DFT results

With r2SCAN, we obtain for monoclinic lanthanum magnesium germanide La4Mg7Ge6(001) (space group #12) a vacuum work function of 2.81 eV. With r2SCAN, we obtain for monoclinic titanium niobium gallium germanide TiNbGaGe3(100) (space group #5) a vacuum work function of 4.34 eV. With r2SCAN+rVV10, we obtain for inverse perovskite La3InO(110) a vacuum work function of 2.79 eV. With r2SCAN+rVV10, we obtain for trigonal B4 Bi2 Zr3(0001) (space group #164) a vacuum work function of 4.09 eV. With r2SCAN, we obtain for the (10-14) surface of ScTaC2 (space group R-3m) a vacuum work function of 4.19 eV. Calculations on monoclinic iron gallium boride Fe3GaB(001) (space group #12) with r2SCAN yield a vacuum work function of 4.61 eV. Calculations on orthorhombic scandium titanium germanide Sc2Ti3Ge4(100) (space group #62) with r2SCAN yield a vacuum work function of 3.68 eV. With r2SCAN, we obtain for orthorhombic manganese gallium boride Mn2GaB2(061) (space group #65) a vacuum work function of 4.46 eV. With r2SCAN, we obtain for rhombohedral hafnium oxide Hf3O(11-26) (space group #167) a vacuum work function of 3.44 eV. Calculations on monoclinic tin niobium sulfide SnNbS2(100) (space group #14) with r2SCAN+rVV10 yield a vacuum work function of 6.21 eV. With r2SCAN, we obtain for monoclinic vanadium zinc silicide V4ZnSi7(26-1) (space group #15) a vacuum work function of 4.41 eV. Calculations on orthorhombic barium nickel phosphide BaNi2P4(013) (space group #70) (no spin) with r2SCAN yield a vacuum work function of 3.73 eV. Calculations on the (10-10) surface of BaRu2Al9 (space group P6/mmm) with r2SCAN yield a vacuum work function of 3.48 eV. With r2SCAN, we obtain for the (100) surface of InHf4S8 (space group F-43m) a vacuum work function of 3.90 eV. Calculations on orthorhombic manganese cobalt boride MnCo2B(001) (space group #62) with r2SCAN yield a vacuum work function of 4.48 eV. With r2SCAN+rVV10, we obtain for hexagonal K-Au compound K2Au(11-20) (space group #194) a vacuum work function of 2.58 eV.